Calculated properties

formula; symmetry; method; result
ScAuZn4; P6/mmm; r2SCAN; "quadrupole coupling size (Zn) 12.9 MHz; highest NQR line (Zn) 3.88 MHz"
bismuth antimonate (BiSbO4); Cmcm; r2SCAN; "quadrupole coupling size (Sb) 45.3 MHz; highest NQR line (Sb) 12.8 MHz"
Ta2PdGa3; P63/mmc; r2SCAN; "quadrupole coupling size (Pd) 77.0 MHz; highest NQR line (Pd) 23.1 MHz; field gradient Vzz (Ga) -4.84 ×10²¹ V/m²; field gradient's asymmetry (Ga) 0.83; quadrupole coupling size (Ga) 20.0 MHz; highest NQR line (Ga) 11.1 MHz"
BaGa2O3S; Imm2; r2SCAN; "quadrupole coupling size (S) 14.7 MHz; highest NQR line (S) 8.07 MHz"
La2Cu2In3; C2/m; r2SCAN; "quadrupole coupling size (Cu) 7.19 MHz; highest NQR line (Cu) 3.77 MHz"
Y3CuZn2; Cmmm; r2SCAN; "quadrupole coupling size (Zn) 0.364 MHz; highest NQR line (Zn) 0.097 MHz"
MoAlSb; I4mm; r2SCAN; "quadrupole coupling size (Al) 2.19 MHz; highest NQR line (Al) 0.657 MHz; field gradient Vzz (Sb) -1.05 ×10²¹ V/m²; field gradient's asymmetry (Sb) 0.00; quadrupole coupling size (Sb) 13.8 MHz; highest NQR line (Sb) 4.13 MHz"
BaInTe2; P21/c; r2SCAN+rVV10; "quadrupole coupling size (In) 132 MHz; highest NQR line (In) 21.4 MHz"